According to ωB97M-V/SMD//B3LYP-D4, the first transition state in the aqueous cleavage of the W-O bond of WO2(OH)-OWO2OH (a cluster model of WO3) by acetic acid (3 further explicit waters, etchant at 1 mol/L, a path on which the metal first binds the new group; at this point: W-O forms) has a Wiberg bond order (WBO) of the tungsten–oxygen bond to the leaving group of 0.58, an IAO-derived charge of the tungsten center of 2.10 e and an IAO partial charge of the leaving oxygen atom of -0.83 e.
At the ωB97M-V/SMD//B3LYP-D4 level, the first transition state in the aqueous cleavage of the W-O bond of WO2(OH)-OWO2OH (a cluster model of WO3) by H2SO4 (3 further explicit waters, etchant at 1 mol/L, its parts already together, a path on which the metal first binds the new group; at this point: W-O forms) shows a Wiberg bond order (WBO) of the tungsten–oxygen bond to the leaving group of 0.68, an IAO-derived charge of the tungsten center of 2.11 e and an IAO partial charge of the leaving oxygen atom of -0.81 e.
According to ωB97M-V/SMD//B3LYP-D4, the second intermediate in the aqueous cleavage of the W-O bond of WO2(OH)-OWO2OH (a cluster model of WO3) by Cl⁻ (3 further explicit waters, etchant at 1 mol/L, a path on which the metal first binds the new group; at this point: with the bond whole and a new group other than water on the metal) has a Wiberg bond order (WBO) of the tungsten–oxygen bond to the leaving group of 0.21, an IAO-derived charge of the tungsten center of 1.95 e, an IAO partial charge of the leaving oxygen atom of -0.82 e and a Wiberg bond order (WBO) of the new tungsten–chlorine bond of 0.58.